DFT results

Q: What does r²SCAN+D3(BJ) give for AgAuBr4 [C2/c]?
A: The mean distance from Br to its nearest neighbour is 2.461 Å.

Q: What does PET-MAD-S 1.6 (machine-learned potential) give for NbWRuC3 [Amm2]?
A: The lowest optical phonon at the zone centre (negative if imaginary) is 129.8 cm⁻¹.

Q: What does PBEsol give for K2TiRuF6 [Fm-3m] (remark: doubtful)?
A: The volume is 15.5 Å³ per atom.

Q: What does SOGGA give for Ba₃MgO [Pm-3m] (+2% (001) biaxial strain, out-of-plane dimension fixed) (remark: without LO-TO splitting)?
A: The highest zone-center phonon frequency is 137 cm⁻¹.